Compound; Space group; System; Method; Computed bandgap [eV]
europium dicarbide; I4/mmm, No. 139; -; HISS; 0.00
(110) Nb5Pt4Cu surface; P4/mmm, No. 123; 5.9 Å film; SG4; 0.00
ScInAl; -; (11-20) surface slab, about 14 Å thick, with Ga for the outermost Al; hybrid DFT (HSE06); 0.00
BaZnAlSi2; I-4m2; (100) surface, 4.4 Å film; HSEsol; 0.00